Formula & Case & Method & Remark & Result \\
\hline
Si0.5Ge0.5(100)-(2×1), with one H on each dimer atom & reaction RuCp2 → Ru(C5H5)* + C5H5* (RuCp2 = bis(cyclopentadienyl)ruthenium), 1.22 nm² cell & r2SCAN+rVV10 & not checked against measurements; one random arrangement of the alloy; other bonds change too & reaction energy from the separated reactants to the adsorbed products, with the surface annealed 1.52 eV \\
amorphous Al2O3 with 7.2×10¹⁴ OH/cm² & MoCl5 adsorbed on a full inhibitor layer of FC6H4NH2 (bound by FC6H4NH2 + OH* → C6H5NF* + H2O; 3.6 per nm²), 1.11 nm² of surface per supercell & rev-vdW-DF2//r2SCAN+rVV10 & not checked against measurements; one patch of a glass that a learned potential made; the adsorbed precursor is ionized, so this holds only at about one per cell; the slab has a lower form & non-dissociative adsorption energy (negative if bound) -0.64 eV \\
Co(0001), with a full layer of H in fcc hollows & MoCl5 adsorbed, 0.84 nm² cell & transition-state theory on r2SCAN+rVV10 & not checked against measurements; a structure isn't fully relaxed; another reaction may be faster; the adsorbed molecule has a nearly broken bond & Arrhenius activation energy of molecular desorption at 250 °C 0.83 eV; base-10 logarithm of the Arrhenius A factor for non-dissociative desorption in s⁻¹ at 250 °C 17.0; log10 of the molecular desorption rate constant in s⁻¹ at 150 °C 7.1; log10 of the molecular desorption rate constant in s⁻¹ at 250 °C 9.0; log10 of the molecular desorption rate constant in s⁻¹ at 350 °C 10.3; log10 of the molecular desorption rate constant in s⁻¹ at 450 °C 11.1 \\
α-cristobalite SiO2(101) with 4.9 Cl per nm² & reaction MoCl5 → MoCl4(Cl)* + Cl* (in which the surface's Si-Cl bond parts, with what it took from the surface in brackets), 1.63 nm² cell & rev-vdW-DF2//r2SCAN+rVV10 & r2SCAN+rVV10 missed its lab check on barriers & Ea from the adsorbed state 1.32 eV; ETS relative to the separated reactants 1.01 eV \\
hydroxylated wurtzite ZnO(0001), with 5.6 bridging OH per nm² & reaction RuCp2 → Ru(C5H5)* + C5H5* (RuCp2 = bis(cyclopentadienyl)ruthenium), 1.08 nm² cell & optB88-vdW//r2SCAN+rVV10 & r2SCAN+rVV10 missed its lab check on barriers; from a constrained structure, not a true saddle; the polar slab has an unscreened field & Ea from the adsorbed state 1.43 eV; ETS relative to the separated reactants 0.64 eV \\
non-crystalline RuO2 skin on Ru(0001) carrying 3.8 OH groups per nm² (native oxide of ruthenium, modelled) & bis(ethylcyclopentadienyl)ruthenium adsorbed on a full inhibitor layer of acetic acid (bound by AcOH + OH* → C2H3O2* + H2O; 3.8 per nm²), less one molecule per cell,, 1.57 nm² of surface per supercell & transition-state theory on optB88-vdW//r2SCAN+rVV10 & not checked against measurements; a better pose may have been missed; its electronic state is in doubt; one patch of a glass that a learned potential made; the reference layer relaxed to a lower form; with estimated vibrations & Arrhenius activation energy of molecular desorption at 250 °C 1.01 eV; log10 of the molecular desorption rate constant in s⁻¹ at 150 °C 6.2; log10 of the molecular desorption rate constant in s⁻¹ at 250 °C 8.5; log10 of the molecular desorption rate constant in s⁻¹ at 350 °C 10.0 \\
wurtzite CoO(0001) with 5.7 bridging OH per nm² (a model of cobalt's native oxide), carrying the product of Ru(EtCp)2 → C14H17Ru* + H* (by C-H scission, and then H2O leaves to the gas, taking the surface's OH with it) & H2 adsorbed, 1.40 nm² of surface per supercell & rev-vdW-DF2//r2SCAN+rVV10 & not checked against measurements; the precursor's own reaction is doubtful; this method nearly closes the oxide's gap & non-dissociative adsorption energy (negative if bound) -0.10 eV \\
bare cubic TaN(100), distorted & reaction Hf(NMe2)4 → Hf(NMe2)3* + NMe2* (Hf(NMe2)4 = tetrakis(dimethylamido)hafnium), 1.54 nm² cell, gas at 10 Pa & transition-state theory on optB88-vdW//r2SCAN+rVV10 & r2SCAN+rVV10 missed its lab check on sticking probabilities; a structure isn't fully relaxed; includes a rearrangement of the surface; its electronic state is in doubt; the ideal slab's distortion is peculiar to this cell; the product can fall back, so it assumes a further step that takes 1 s; with estimated vibrations & log10 of net reaction events per site per second at 150 °C, disregarding competing reactions 0.1; log10 of net reaction events per site per second at 250 °C, disregarding competing reactions -0.3; log10 of net reaction events per site per second at 350 °C, disregarding competing reactions -0.6; log10 of net reaction events per site per second at 450 °C, disregarding competing reactions -0.8 \\
bare Cu(111) surface & reaction HfCl4 → HfCl3* + Cl* at a full inhibitor layer of diethyl disulfide (bound by Et2S2 → 2 C2H5S*; 2.7 per nm²), in-plane cell area 1.48 nm², pressure of the gas 10 Pa & transition-state theory on r2SCAN+rVV10 & not checked against measurements; an unconfirmed saddle; the inhibitors move aside, over an unknown barrier; the product can fall back, so it assumes a further step that takes 1 s; with estimated vibrations & log10 of net reaction events per site per second at 150 °C, disregarding competing reactions -7.1; log10 of net reaction events per site per second at 250 °C, disregarding competing reactions -8.0; log10 of net reaction events per site per second at 350 °C, disregarding competing reactions -8.7 \\
clean TiC(100) & reaction Ru(tmm)(CO)3 → C7H5O3Ru* + H* (by C-H scission; Ru(tmm)(CO)3 = tricarbonyl(trimethylenemethane)ruthenium), in-plane cell area 1.21 nm², pressure of the gas 10 Pa & transition-state theory on r2SCAN+rVV10 & this method missed its lab check on sticking probabilities; a lower, reacted state exists; with estimated vibrations & log10 of the forward prefactor in s⁻¹ at 250 °C, with the adsorbed state as the initial state 12.6; log10 of the forward rate constant from the adsorbed state (s⁻¹) at 250 °C -2.7 \\
clean TiN(100) & hydridodimethylaluminium adsorbed on a full inhibitor layer of aniline (bound by aniline → C6H6N* + ½ H2; 4.5 per nm²), less one molecule per cell,, in-plane cell area 1.78 nm², pressure of the gas 10 Pa & transition-state theory on optB88-vdW//r2SCAN+rVV10 & not checked against measurements; with estimated vibrations & lg θeq for molecular adsorption at 250 °C, with no reactions considered 0.0 \\
amorphous WO3 with 4.1 OH/nm² (model of the native oxide on W) & reaction O-[C5H13O2Si]* + HfCl4 → O-HfCl3* + [C5H13O2Si]Cl at a full inhibitor layer of trimethoxy(propyl)silane (bound by Si(nPr)(OMe)3 + H* → SiC5H13O2* + CH4O; 2.0 per nm²), less one molecule per cell,, in-plane cell area 1.46 nm², pressure of the gas 10 Pa & transition-state theory on optB88-vdW//r2SCAN+rVV10 & not checked against measurements; a higher saddle may lie on the way; an unconfirmed saddle; one patch of a glass that a learned potential made; the by-product is still bonded; with estimated vibrations & log10 of net reaction events per site per second at 150 °C, disregarding competing reactions -18.3; log10 of net reaction events per site per second at 250 °C, disregarding competing reactions -12.3; log10 of net reaction events per site per second at 350 °C, disregarding competing reactions -9.1 \\